ωB97X-D3(BJ) gives gaseous SeCl(SH) (name: chloro(sulfanyl)selenium) a Se–Cl separation of 2.169 angstrom, a Se–S separation of 2.146 angstrom and a Cl-Se-S bond angle of 103 deg.